{"formula": "HfF4(-111)", "case": "top Hf atom (originally bonded to 6 F) carrying 2 acac (the surface has 2 F fewer), 1.78 nm² cell", "xc": "r²SCAN+rVV10", "Bader net atomic charge (NAC) of Hf [e]": 2.86, "Q_Bader(ligands, total) [e]": -1.16, "Δz(Hf), outward positive [Å]": 0.14, "smallest bond length linking the hafnium atom to the surface [Å]": 2.19, "remaining surface coordination of the Hf atom, ligands excluded": 4}